Simulation summary

When ScRhTe (F-43m) is calculated with AMSET without the carriers' screening of phonons (r2SCAN's bands fitted to HSE06's, with spin-orbit coupling), the AMSET electron drift mobility at T = 600 K is 56 cm²/Vs, the maximum n-type power factor at 600 K (AMSET) is 63.9 μW/(cm K²), the AMSET-predicted Seebeck coefficient α at 600 K for 10¹⁹ cm⁻³ electron doping is -462 uV/K, the maximum n-type thermoelectric figure of merit at 600 K for an assumed κ$_L$ is 1.68, the electron mobility μ$_e$ at 600 K along the second-highest-mobility axis (AMSET) is 56 cm²/Vs and the polar optical phonon scattering rate of electrons in the pure crystal at 600 K is 52.0 per ps.
When AgMg$_2$AlTe$_4$ (I$\bar{4}$2m, no. 121) is calculated with r2SCAN+rVV10, the formation energy per atom is -0.7 eV per atom.
When ZnPdF$_6$ (R$\bar{3}$, no. 148) is calculated with r2SCAN+rVV10, the κ$_L$ along the highest-κ direction at 300 K (r2SCAN, BTE) is 9.37 W/m-K.
We ran DFT (r2SCAN) on RaSc$_2$F$_8$ (C2/m, no. 12) and found that its volumetric mass density is 5.56 g/cm³, its decomposition energy (negative if stable) is 13 meV/atom and its cohesive energy E$_c$ is 5.70 eV per atom.
We ran DFT (r2SCAN) on the (111) surface of L12 PdCu$_3$ (Pm$\bar{3}$m, no. 221) and found that its surface energy is 1.5 J/m2.
When In$_2$Te$_2$S (Imm2, no. 44) is calculated with DD-r2SCANH with spin-orbit coupling, the calculated bandgap energy is 1.9 eV.
We ran HSE06 with spin-orbit coupling on Sn$_2$Te (Cmcm, no. 63) and found that its E$_{inv}$ (HSE06, negative for inverted bands) is -1.11 eV, its HSE06 band gap including spin–orbit coupling is 0.00 eV and its HSE06 topologically non-trivial gap is 0.00 eV.
When MoPd$_3$ (Pmmn, no. 59) is calculated with DFT (r2SCAN), the formation energy per atom is 0.0 eV per atom.